Computed values

With band alignment (HSE06, as a correction to r2SCAN+rVV10), we obtain for the (201) surface plane of MgLi6Te4 (space group P4_2/nmc) a minimum band offset relative to InP (HSE06) of -0.46 eV, a HSE06 hole injection barrier from InP at the lowest-energy surface of -0.46 eV and a HSE06 conduction band offset relative to InP for the most stable surface of 2.37 eV. Calculations on Nb18N19 (space group C2) with r²SCAN (remark: the magnetic order is undecided) yield a total magnetic moment per atom of 0.02 μB/atom. Calculations on Pd4Si (space group Cmmm) with r²SCAN yield a volume of 15.2 Å3/atom. With r²SCAN, we obtain for the (21-30) surface plane of Au8Pt7Ba3 (space group P-62m) a surface energy σ of 1.23 J m-2. With r2SCAN+rVV10, we obtain for Cd2Si2SbAs3 (space group Pc) a total magnetic moment per atom of 0.00 μB/atom. Calculations on GaCuSiTe4 (space group I-4) with r2SCAN+rVV10 yield a volume of 28.9 Å3/atom. Calculations on the (20-21) surface plane of Th5Si4 (space group P6/mmm) with r²SCAN yield a surface energy σ of 1.39 J m-2. With r2SCAN+rVV10, we obtain for the (001) surface plane of silicon ditelluride (space group P2_1/c) a valence band maximum below the vacuum level of 5.23 eV. Calculations on Ca2FeGaO6 (space group P21/c) with r2SCAN+U yield a ΔHf of -2.30 eV/atom. Calculations on the (0001) surface plane of Re4V3N5 (space group P-6m2) with r²SCAN yield an E_vac − EF of 5.87 eV. With r²SCAN, we obtain for BiRaCsTeO6 (space group P4_2/mmc) a mass per unit volume of 8.18 g/cc and a cohesive energy (E_coh) of 4.11 eV/atom. In the lab, TaSi2 (P6222) shows a linear thermal expansion coefficient of 8.8 10⁻⁶/K (298 K). Calculations on tantalum disilicide (space group Fddd) with r2SCAN, quasi-harmonic to first order yield a mean linear thermal expansion coefficient at 300 K from r2SCAN of 6.6 ×10⁻⁶ K⁻¹, a mean αL (r²SCAN, 300–1000 K) of 6.9 ×10⁻⁶ K⁻¹, an average Grüneisen parameter at 300 K (r2SCAN) of 1.26 and an αV BT (300 K, r²SCAN) of 3.11 MPa/K.